ordered SnS1.5Te0.5 (space group P3m1, #156), (0001)-plane biaxial strain: -2.4% / PBE+D3(BJ) / electronic DOS in a window of about ±0.4 eV centered on the Fermi energy 0.307 states/eV per atom / strain energy per atom 10.53 meV atom⁻¹ / average in-plane stress (tensile positive) -2.807 GPa
Ge3Ga2Te6 (space group R3m) / DFT (LDA) / electronic DOS in a window of about ±0.4 eV centered on the Fermi energy 0.317 states/eV per atom
AuAgGa4 (space group Pmn2_1, #31) / DFT (r2SCAN) / electronic DOS in a window of about ±0.4 eV centered on the Fermi energy 0.305 states/eV per atom
Nb5N6 (space group P6_3/mcm, #193) / optB88-vdW / electronic DOS in a window of about ±0.4 eV centered on the Fermi energy 0.293 states/eV per atom
LaIr3GeSi (space group P-6m2, #187) / PW91 / electronic DOS in a window of about ±0.4 eV centered on the Fermi energy 0.291 states/eV per atom
ordered TiSi0.625Ge0.375 (space group Cm, #8), P = 8 GPa / DFT-PBE / electronic DOS in a window of about ±0.4 eV centered on the Fermi energy 0.554 states/eV per atom
PbSiGe2 (space group P-4m2, #115), [110] axis strained uniaxially by -2% / DFT-PBEsol / electronic DOS in a window of about ±0.4 eV centered on the Fermi energy 0.155 states/eV per atom / strain energy per atom 1.992 meV atom⁻¹ / uniaxial stress (tension positive) -1.154 GPa
NbTi3O8 (space group C2/m, #12), (001)-plane biaxial strain: +1.2% / DFT-PBEsol (remark: doubtful) / electronic DOS in a window of about ±0.4 eV centered on the Fermi energy 0.361 states/eV per atom
Pd8Pb3Si (space group P-6m2, #187) / DFT (r2SCAN) / electronic DOS in a window of about ±0.4 eV centered on the Fermi energy 0.450 states/eV per atom
ordered Ti0.5Zr0.5Ge0.5Si1.5 (space group C222, #21) / DFT-PBEsol / electronic DOS in a window of about ±0.4 eV centered on the Fermi energy 0.347 states/eV per atom
MnFe2PtPd8 (space group Pmm2, #25), same cell size and shape as MnFe2PtNi8 / DFT (r2SCAN) / electronic DOS in a window of about ±0.4 eV centered on the Fermi energy 0.558 states/eV per atom / spin polarisation near the Fermi level -25.96 % / highest spin moment of any atom 3.668 μB
CuS2 (space group Pa-3, #205), [111] axis strained uniaxially by -2% / DFT (r2SCAN) / electronic DOS in a window of about ±0.4 eV centered on the Fermi energy 0.496 states/eV per atom / strain energy per atom 2.720 meV atom⁻¹ / uniaxial stress (tension positive) -2.568 GPa
NaCu3Ru2S6 (space group C2/m, #12), under +3.38% shear between [100] and [010] / DFT-PBE / electronic DOS in a window of about ±0.4 eV centered on the Fermi energy 0.526 states/eV per atom / strain energy per atom 0.504 meV atom⁻¹ / shear stress τ 0.382 GPa
AuAg2Cu2In7 (space group P2, #3) / WC / electronic DOS in a window of about ±0.4 eV centered on the Fermi energy 0.360 states/eV per atom
Ga3V3N8 (space group P-6, #174), [0001] axis strained uniaxially by -1.5% / DFT-PBEsol (remark: doubtful) / electronic DOS in a window of about ±0.4 eV centered on the Fermi energy 0.146 states/eV per atom
Na9Pb4 (space group Cmcm, #63) / DFT-PBEsol / electronic DOS in a window of about ±0.4 eV centered on the Fermi energy 0.292 states/eV per atom
HfTi2Nb3C5N (space group Cm), +6.75% shear strain between [001] and [010] / DFT-PBEsol / electronic DOS in a window of about ±0.4 eV centered on the Fermi energy 0.300 states/eV per atom / strain energy per atom 37.32 meV atom⁻¹ / shear stress τ 16.60 GPa
ordered VW0.5Mo0.5S4 (space group Pmm2, #25), (010)-plane biaxial strain: -0.75% / PBE+D3(BJ) (remark: doubtful) / electronic DOS in a window of about ±0.4 eV centered on the Fermi energy 0.457 states/eV per atom
In (space group R-3m) / WC (remark: doubtful) / electronic DOS in a window of about ±0.4 eV centered on the Fermi energy 0.415 states/eV per atom
PbRuO3 (space group I4/mcm, #140) / DFT (r2SCAN) / electronic DOS in a window of about ±0.4 eV centered on the Fermi energy 0.374 states/eV per atom / spin polarisation near the Fermi level -57.05 % / highest spin moment of any atom 1.347 μB
YGa3 (space group Pm-3m, #221) / DFT (r2SCAN) / electronic DOS in a window of about ±0.4 eV centered on the Fermi energy 0.348 states/eV per atom
Ni2PBr (space group P-6m2, #187) / rev-vdW-DF2 / electronic DOS in a window of about ±0.4 eV centered on the Fermi energy 0.899 states/eV per atom / spin polarisation near the Fermi level -36.06 % / highest spin moment of any atom 0.825 μB
TaNb5C6 (space group P-6, #174), (0001)-plane biaxial strain: -2% / DFT (r2SCAN) (remark: doubtful: the cell's symmetry or starting geometry may have kept it from a lower structure) / electronic DOS in a window of about ±0.4 eV centered on the Fermi energy 0.488 states/eV per atom / strain energy per atom 13.17 meV atom⁻¹ / average in-plane stress (tensile positive) -7.597 GPa
AlZrTaC3 (space group C2) / DFT-PBEsol / electronic DOS in a window of about ±0.4 eV centered on the Fermi energy 0.186 states/eV per atom